DFT results

## Cl at the Σ13 (510)[001] STGB in bcc Mo, Γ = 1/0.76 atoms/nm²
DFT-PBEsol results
remark: only its sign in r2SCAN was checked against measurements
Rice-Wang ΔW$_{sep}$ per solute, most favorable free-surface site on either side of the fracture (< 0 embrittling): -3.67 eV

## interfacial C at coincident Cu(001)/TiN(001), 1 solute per 0.83 nm², 13:9 surface unit cell match, twist angle 33.7°, TiN strain 1.5% and 1.5%
RPBE results
remark: the same calculation in r2SCAN missed its lab check; an idealized interface, with no sites tried inside the TiN
ΔW$_{sep}$ per solute atom (Rice-Wang), solute on the Cu fracture surface, negative for embrittlement: 0.17 eV

## Cl at the coincidence interface between Rh(111) and bcc Ta(110), one solute per 0.75 nm² of interface, lattice-matched at 6:5 surface cells with a 19.5° twist, mismatch strain of -0.4% and -2.4% taken up by Ta
DFT (r2SCAN) results
remark: this method missed its lab check; an idealized interface, with no sites tried inside the Ta; the host has moments that may be an artifact; the conductor would break within itself first
ΔW$_{sep}$ per solute atom (Rice-Wang), solute on the Rh fracture surface, negative for embrittlement: -4.16 eV
ΔW$_{sep}$ per unit area, solute staying with the Rh slab on separation: -0.89 J m-2

## indium at the (10-11)[1-210] symmetric tilt grain boundary in hcp ruthenium, Γ = 1/0.66 atoms/nm²
DFT-PBEsol results
remark: only its sign in r2SCAN was checked against measurements
ΔW$_{sep}$ per solute atom (Rice-Wang), as-cleaved solute site, negative for embrittlement: -1.99 eV

## Al substituting for Co at the Σ9 (221)[1-10] symmetric tilt grain boundary in fluorite CoSi2, Γ = 1/1.27 atoms/nm²
RPBE results
remark: not checked against measurements; the fracture surfaces are metastable
ΔW$_{sep}$ per solute atom (Rice-Wang), as-cleaved solute site, negative for embrittlement: -0.59 eV

## H at the Mo(110)/TaN(0001) coincidence interface with N-terminated WC-type TaN, 1 solute per 1.05 nm², 15:14 surface unit cell match, twist angle 0.4°, TaN strain 1.4% and -0.7%
DFT-PBEsol results
remark: the same calculation in r2SCAN missed its lab check; an idealized interface, with no sites tried inside the TaN; the fracture surfaces are metastable
ΔW$_{sep}$ per solute atom (Rice-Wang), solute on the Mo fracture surface, negative for embrittlement: -0.56 eV

## B substituting for Si at the tetragonal MoSi$_2$(110)/Ti-terminated TiN(111) coincidence interface, 1 solute per 0.71 nm², 4:9 surface unit cell match, twist angle 0.1°, TiN strain 0.9% and 0.6%
RPBE results
remark: the same calculation in r2SCAN missed its lab check; an idealized interface, with no sites tried inside the TiN; the conductor would break within itself first
Rice-Wang strengthening energy per solute atom (positive = strengthening, negative = embrittling), solute remaining on the MoSi$_2$ surface: 0.60 eV

## palladium at the coincidence-lattice interface of copper (111) with the (0001) face of β-phase Si$_3$N$_4$, 1 solute per 0.50 nm², 9:1 surface unit cell match, twist angle 0°, Si$_3$N$_4$ strain -0.3% and -0.3%
DFT (r2SCAN) results
remark: this method missed its lab check; an idealized interface, with no sites tried inside the Si3N4; the conductor would break within itself first; the fracture surfaces are metastable
ΔW$_{sep}$ per solute atom (Rice-Wang), solute on the Cu fracture surface, negative for embrittlement: -0.01 eV
ΔW$_{sep}$ per unit area, solute staying with the Cu slab on separation: 0.00 J m-2